First-principles data

Ga-site Ge (GeGa) in Sc3Zn7Ga2 (C2/m) (sublattice concentration 1/6) was studied in HSE12s, where its density of states within about 0.4 eV of the Fermi level equals 0.479 states/eV per atom.
Within r2SCAN meta-GGA, TaCrN (P31m) is found to have a lattice constant a of 5.066 Å and a lattice constant c of 4.637 Å.
CdZnTe2 (C2) was studied in r2SCAN+rVV10, where its calculated widest gap near the Fermi level equals 1.403 eV and its calculated gap between filled and empty levels equals 1.403 eV.
ordered TlBr0.8I0.2 (C2/m) was studied in DFT (PBEsol) (remark: doubtful), where its hole mass (harmonic mean over directions) equals 0.355 m_e.
Within r2SCAN+D4, As2Te2S (C2/m) (remark: doubtful: it includes the strain energy of another functional's geometry) is found to have an energy of mixing from As2Te3 and As2S3 in the C2/m structure of 53.05 meV/atom.
ZrNi2Si2 (I4/mmm) was studied in mBEEF, where its density of states within about 0.4 eV of the Fermi level equals 0.573 states/eV per atom.
Within DFT (PBEsol), Nb12Al13Co (P1) (middle pair) (remark: doubtful) is found to have an interaction energy of the pair (negative for attraction) of 0.207 eV.
Within DFT (PBEsol), the (110) surface of BaMg3 (Fm-3m) (22.0 Å film) is found to have a surface energy of 0.58 J/m².
A 2D form of SnTeS4 (P2/m) (2-layer) was studied in r2SCAN+D3(BJ), where its ionization potential equals 6.13 eV.
the Ti4Co3(0001) surface (P63/m) (d_slab = 10.5 Å) was studied in optB86b-vdW (remark: doubtful: it includes the strain energy of another functional's geometry), where its surface energy equals 2.44 J/m².
Zn4Al (R-3m) was studied in HSEsol, where its density of states within about 0.2 eV of the Fermi level equals 0.255 states/eV per atom.
O-site P (PO) (site 1 of 3) in Ba2Lu2O5 (Ima2) (sublattice concentration 1/20) was studied in DFT (PBEsol) (remark: doubtful: it relaxed to a cell whose proportions differ from the given one's by over 8%), where its calculated widest gap near the Fermi level equals 1.807 eV and its calculated gap between filled and empty levels equals 0.377 eV.
Within DFT (PBEsol), Zn-site In (InZn) in BaSr2Zn (C2/m) (sublattice concentration 1/8) is found to have a substitution energy of -0.64 eV.
Within r2SCAN meta-GGA, the Mg5Ni(110) surface (P4/mmm) (d_slab = 4.4 Å) is found to have a density of states within about 0.2 eV of the Fermi level of 0.555 states/eV per atom.
Ti2GeN (R-3m) was studied in PET-OMat-S (machine-learned potential), where its formation energy equals -1.16 eV per atom.
Zn substituting for Al in fluorite-type PtAl2 (Fm-3m) (1 in 16) was studied in AM05, where its density of states within about 0.4 eV of the Fermi level equals 0.388 states/eV per atom.
The (10-10) surface of BaSr2Ag6 (P6/mmm) (7.1 Å film) was studied in DFT-LDA, where its density of states within about 0.2 eV of the Fermi level equals 0.348 states/eV per atom.
Within HSE06 hybrid DFT, the Co4Cu(110) surface (I4/m) (d_slab = 11.7 Å) (remark: doubtful: the cells may be in different spin or electronic states, so their differences needn't come from the stated change) is found to have a density of states within about 0.2 eV of the Fermi level of 0.227 states/eV per atom, a spin polarisation near the Fermi level of 12.65 % and a largest spin moment on one atom of 2.294 μB.
the VNi2Zn(110) surface (P4/mmm) (d_slab = 3.6 Å) was studied in HISS, where its density of states within about 0.2 eV of the Fermi level equals 0.478 states/eV per atom.
Al-site Si (SiAl) (site 1 of 3) in PtCuAl6 (Pmmm) (sublattice concentration 1/24) was studied in HSE06 hybrid DFT, where its density of states within about 0.4 eV of the Fermi level equals 0.290 states/eV per atom.
Sn-site Pb (PbSn) in Pt2Sn3 (R-3c) (sublattice concentration 1/18) was studied in PET-OMAD-S (machine-learned potential), where its substitution energy equals 0.57 eV.
CuNi2TeO6 (R3) was studied in r2SCAN+rVV10, where its density of states within about 0.4 eV of the Fermi level equals 0.300 states/eV per atom, its spin polarisation near the Fermi level equals -85.64 % and its largest spin moment on one atom equals 1.671 μB.
The (100) surface of Y3CBi (P4/mbm) (10.3 Å film) was studied in HSE06 hybrid DFT, where its density of states within about 0.2 eV of the Fermi level equals 0.548 states/eV per atom.
Zn-site Al (AlZn) (site 2 of 2) in MgCdZnSe3 (P3m1) (sublattice concentration 1/6) was studied in DFT (PBEsol) (remark: doubtful), where its net spin moment of the cell equals 0.425 μB and its largest spin moment on one atom equals 0.026 μB.